Simulation summary

La4Sb2AsSe (space group P2/m) | r2SCAN+rVV10 | elastic constant (C11): 112 GPa | elastic constant (C12): 34.2 GPa | elastic constant (C13): 49.0 GPa | elastic constant (C22): 112 GPa | elastic constant (C23): 48.7 GPa | elastic constant (C33): 96.6 GPa
K2Ni3Se4 (space group Fddd) | r2SCAN meta-GGA | bulk modulus: 26 GPa
Cu3Si (space group #59) | r2SCAN meta-GGA | interband ε2 (0.5 eV): 67 | interband ε2 (0.75 eV): 26 | interband ε2 (1 eV): 15 | interband ε2 (1.25 eV): 8.7 | interband ε2 (1.5 eV): 5.8 | interband ε2 (2 eV): 7.3
Ba4TeSe2S (space group #74) | r2SCAN meta-GGA | r2SCAN gap without the coupling: 2.16 eV
URh6Si4 (space group #187) | r2SCAN meta-GGA | magnetisation: 0.16 T | spin polarisation at Fermi level: 8 %
AgAuSn2 (space group #11) | r2SCAN meta-GGA | mean Bader charge (Ag): -0.13 e | mean Bader charge (Au): -0.83 e | mean Bader charge (Sn): 0.48 e
BaFe2I8 (space group #12) | r2SCAN+U+rVV10 | mean electron mass: 2.90 electron masses
HgMnO3 (space group #2) | r2SCAN+U shifted to the HSE06 gap | refractive index at long wavelengths: 2.61 | electronic permittivity: 6.82 | refractive index at 589 nm: 2.86 | birefringence at long wavelengths: 0.078 | birefringence at 589 nm: 0.091 | onset of direct absorption at 1 per μm: 2.67 eV
Rb2HfCl4F2 (space group #12) | r2SCAN+rVV10 | energy above hull: 22 meV/atom | cohesive energy: 4.52 eV/atom | density: 4.00 g/cm³ | formation energy with spin-orbit coupling: -2.810 eV/atom
Ag3Au6Ga (space group #11) | r2SCAN meta-GGA | states at the Fermi level per eV per atom of its element (Ag 4d): 0.044 | states at the Fermi level per eV per atom of its element (Au 5d): 0.091 | states at the Fermi level per eV per atom of its element (Ga 4s): 0.16 | states at the Fermi level per eV per atom of its element (Ga 4p): 0.40
Ba3Mg4Ge4 (space group #71) | r2SCAN meta-GGA | field gradient Vzz (Mg): 0.58 ×10²¹ V/m² | field gradient's asymmetry (Mg): 0.49 | quadrupole coupling size (Mg): 2.79 MHz | highest NQR line (Mg): 0.801 MHz
YPdGe3 (space group #10) | r2SCAN meta-GGA | field gradient Vzz (Y): 1.25 ×10²¹ V/m² | field gradient's asymmetry (Y): 0.21 | field gradient Vzz (Pd): -4.71 ×10²¹ V/m² | field gradient's asymmetry (Pd): 0.37 | quadrupole coupling size (Pd): 75.1 MHz | highest NQR line (Pd): 22.0 MHz